First-principles data

At the PBEsol level, cobalt monosilicide (Pnma) (+0.5% uniaxial strain along [010]) shows a wavenumber of the lowest-lying optical phonon at the Brillouin zone centre (negative if imaginary) of 144.1 1/cm. At the BEEF-vdW level, ordered Hg0.5Cd0.5S (Cm) shows a volume per atom of 27.2 Å³ per atom. According to r²SCAN, NbWAu2 (Pmmm) has a density ρ of 16.60 g cm⁻³, a mean nearest-neighbor separation of 2.765 angstrom, a lattice constant a of 2.784 angstrom, a unit-cell parameter b of 4.318 angstrom, a cell parameter along the c axis of 5.580 angstrom and a ⟨d⟩ from the Au site to its 12 NNs of 2.878 angstrom. According to PBE0, Rb2O (P63/mmc) (remark: doubtful: it includes the strain energy of another functional's geometry) has a relative total energy (Fm-3m phase taken as zero) of 24.87 meV per atom. At the MACE-MPA-0 (machine-learned potential) level, La2MnCoSi6 (Amm2) (-0.75% biaxial strain in the (001) plane) shows an E_strain of 1.086 meV per atom and an average of the two in-plane principal stresses (tension taken as positive) of -1.364 GPa. At the PBEsol level, Pb2Sn3HgS6 (Cm) shows a formation energy per atom of -0.43 eV per atom. At the PBEsol level, K2RbPS4 (I-42m) shows a volume per atom of 30.5 Å³ per atom. According to SevenNet-0 (machine-learned potential), Ga2Si2S3O3 (P1) has a formation energy per atom of -1.23 eV per atom. At the evGW0@r2SCAN level, Sr2Ca4Te3Se3 (C2/m) shows a calculated electronic band gap of 3.35 eV. At the MS1 level, PbCd2Se3 (Imm2) shows a volume per atom of 32.5 Å³ per atom. At the PET-OMAD-S (machine-learned potential) level, ordered Sn0.5Ge2.5C (Cmm2) shows a formation energy per atom of 0.53 eV per atom. According to GLLB-SC, H5NBr2 (Imm2) (remark: doubtful) has a harmonic mean of the directional hole effective masses of 1.214 m_e. According to PBEsol, HfPt7 (Fm-3m) has a wavenumber of the lowest-lying optical phonon at the Brillouin zone centre (negative if imaginary) of 80.39 1/cm, an electron-phonon coupling strength λ of 0.298 and a conduction-electron mean free path at room temperature of 6.557 nm. At the PBEsol level, YScSb (P4/nmm) shows a volume per atom of 24.7 Å³ per atom. At the HSE06 level, W2MoPt (P4/mmm) shows a DOS within ~0.2 eV of E_F of 0.566 states/eV per atom and a mean Fermi velocity ⟨v_F⟩ of 7.680 10⁵ m/s. According to PBEsol, Ca2SiF8 (C2/m) (remark: doubtful) has a harmonic mean of the directional hole effective masses of 3.230 m_e. At the HSE06+D3(BJ) level, HfSnSe4 (C2/m) shows a formation energy per atom of -0.93 eV per atom. According to PET-OMat-S (machine-learned potential), Hg4SSe2Te (P4/mmm) has a volume per atom of 25.3 Å³ per atom. At the evGW0@PBEsol level, Cs2NaLiZn2Se4 (C222) shows a calculated smallest valence-to-conduction band gap at the same k-point of 3.084 eV. According to TM, InAl2BSb4 (P3m1) has a volume per atom of 27.3 Å³ per atom. At the r2SCAN+rVV10 level, ZnPb3O4 (Pmm2) (remark: without LO-TO splitting) shows a highest Γ-point phonon frequency of 527 1/cm. According to HSE06, Gd3ZrO (P-4m2) (remark: doubtful: the cells may be in different spin or electronic states, so their differences needn't come from the stated change) has a volume per atom of 23.9 Å³ per atom. At the DD-r2SCANH level, zinc hexafluorotitanate (Fm-3m) shows a calculated smallest valence-to-conduction band gap at the same k-point of 9.860 eV. According to PBEsol+DMFT, MoPt2 (Immm) (-0.8% biaxial strain in the (100) plane) has a largest long-lived d-shell local moment in the paramagnetic state of 0.152 μB, a maximum instantaneous local moment of a d shell of 1.788 μB and a ratio of the quasiparticle effective mass to the band mass of 1.081.